Computed values

According to r²SCAN, AlNb5 [No. 12] (partner: Ru(0001)) has a work of adhesion W_ad on Ru(0001) (r2SCAN) of 4.42 J/m2 and an adhesion-to-cohesion ratio for contact with ruthenium (0001) at the r²SCAN level of 0.786.